{"compound": "Ga dangling-bond centre with two As and one O neighbours near the interface of Al2O3 and cation-terminated In0.5Ga0.5As(001)", "system": "0.5 Å into the In0.5Ga0.5As from interface 2, the lower cation-terminated (001) face of In0.5Ga0.5As against Al2O3, total charge -1, reaction: Ga-H → H in one of that atom's back bonds", "method": "HISS", "remark": "one path at one site in one model; the bonds that change differ from those named; not checked against measurements", "forward barrier height [eV]": 1.52, "energy of the transition state relative to the final state [eV]": 0.48, "E_FS − E_IS [eV]": 1.03}
{"compound": "ordinary near-interface As–As bond in Al2O3/GaAs(001) (As-terminated substrate)", "system": "1.0 Å into the GaAs from interface 1, the upper As-terminated (001) face of GaAs against Al2O3, total charge +1, reaction: among the atoms of As-H-As, a step that breaks As-As and As-H and forms As-As and As-H", "method": "HSE06", "remark": "one path at one site in one model; a more direct path may be much lower; not checked against measurements", "forward barrier height [eV]": 0.95, "energy of the transition state relative to the final state [eV]": 1.26}
{"compound": "O-vacancy defect near the interface between HfSiO4 and Si(001)", "system": "2.7 Å into the amorphous HfSiO4 from interface 1, the upper (001) face of Si against HfSiO4, total charge 0, reaction: the O vacancy + H2 → 2 H on its cations", "method": "r2SCAN+rVV10", "remark": "one path at one site in one model; not checked against measurements", "forward barrier height [eV]": 0.63}
{"compound": "O dangling bond on a single Si near the SiO2/Si(111) interface (model 2)", "system": "0.7 Å into the amorphous SiO2 from interface 2, total charge 0, reaction: O-H → bare O + H in a nearby bond", "method": "HSE06", "remark": "one path at one site in one model; not checked against measurements", "forward barrier height [eV]": 2.93, "energy of the transition state relative to the final state [eV]": 0.74, "E_FS − E_IS [eV]": 2.20}
{"compound": "Si dangling-bond defect of the Si_2O≡Si type near the interface of HfO2 on Si(001)", "system": "0.6 Å into the Si from interface 2, the lower (001) face of Si against HfO2, total charge 0, reaction: among the atoms of Si• + HF, a step that breaks Hf-F and O-Hf and forms Si-F", "method": "HSE06", "remark": "one path at one site in one model; a more direct path may be much lower; the reactants have a lower arrangement; not checked against measurements", "forward barrier height [eV]": 0.49}
{"compound": "N dangling bond bonded to three Ga, close to the interface of Si3N4 on polar Al0.25Ga0.75N faces", "system": "0.9 Å into the Al0.25Ga0.75N from interface 2, the N face, (000-1), of Al0.25Ga0.75N against Si3N4, total charge 0, reaction: N-H → bare N + H on a nearby anion", "method": "r²SCAN", "remark": "one path at one site in one model; not checked against measurements", "forward barrier height [eV]": 0.42, "energy of the transition state relative to the final state [eV]": 0.31, "E_FS − E_IS [eV]": 0.11}
{"compound": "near-interfacial V_O in an amorphous Y2O3/SiO2 bilayer, both layers amorphous", "system": "0.7 Å into the amorphous Y2O3 from interface 1, total charge 0, reaction: the O vacancy + H2 → 2 H on its cations", "method": "HISS", "remark": "one path at one site in one model; the H2 is bound to the site; not checked against measurements", "forward barrier height [eV]": 0.10, "energy of the transition state relative to the final state [eV]": 1.50, "E_FS − E_IS [eV]": -1.40}
{"compound": "C adatom on the hollow site with a dangling bond and three Si back-bonds, near the SiO2 interface on polar 4H-SiC faces (model 3)", "system": "0.5 Å into the amorphous SiO2 from interface 1, the Si face, (0001), of 4H-SiC against SiO2, total charge 0, reaction: C-H → H in one of that atom's back bonds", "method": "HSE06", "remark": "one path at one site in one model; this method missed its lab check", "forward barrier height [eV]": 4.04, "energy of the transition state relative to the final state [eV]": 0.28, "E_FS − E_IS [eV]": 3.76}
{"compound": "an O vacancy near the interface of amorphous Hf0.5Zr0.5O2 on amorphous SiO2", "system": "5.4 Å into the amorphous SiO2 from interface 1, total charge 0, reaction: Si-Si + H2 → Si-H + H-Si", "method": "r²SCAN", "remark": "one path at one site in one model; not checked against measurements", "forward barrier height [eV]": 3.30}
{"compound": "vacant O site near the boundary between HfO2/SiO2 and a Si0.75Ge0.25(001) layer constrained to the in-plane Si lattice constant", "system": "2.6 Å into the amorphous SiO2 from interface 1, the upper (001) face of Si0.75Ge0.25 against SiO2, total charge 0, reaction: among the atoms of Si-Si + HF, a step that breaks F-H and forms Hf-O, O-Hf, Si-H and Si-F", "method": "HSE06", "remark": "one path at one site in one model; a more direct path may be much lower; the reactants have a lower arrangement; not checked against measurements", "forward barrier height [eV]": 0.78}
{"compound": "In dangling bond with two P and one O back bonds near the interface between Al2O3 and In-terminated InP(001)", "system": "0.5 Å into the InP from interface 1, the upper cation-terminated (001) face of InP against Al2O3, total charge 0, reaction: In-H → bare In + H on a nearby anion", "method": "HSE06", "remark": "one path at one site in one model; not checked against measurements", "forward barrier height [eV]": 0.98, "energy of the transition state relative to the final state [eV]": 0.52, "E_FS − E_IS [eV]": 0.47}
{"compound": "an O vacancy near the interface of amorphous Al2O3 on amorphous SiO2", "system": "2.1 Å into the amorphous Al2O3 from interface 1, total charge +2, reaction: H in the O vacancy + H on a nearby anion → the vacancy + H2", "method": "r²SCAN", "remark": "one path at one site in one model; an end point may not be fully relaxed; may include a change elsewhere in the stack; the reactants have a lower arrangement; not checked against measurements", "forward barrier height [eV]": 0.99, "E_FS − E_IS [eV]": -0.07}
{"compound": "dangling bond of N3≡Ga• type near the GaN(1-100)/SiO2 interface", "system": "0.7 Å into the GaN from interface 1, total charge +1, reaction: Ga-H + H on an anion → bare Ga + H2", "method": "r²SCAN", "remark": "one path at one site in one model; the H2 is bound to the site; not checked against measurements", "forward barrier height [eV]": 0.21}